Computed values

F7 Ti2 Tl1 (I4/mmm, No. 139) by r²SCAN → density 5.38 g/cm³, energy relative to competing phases 91 meV/atom, energy of cohesion 4.99 eV/atom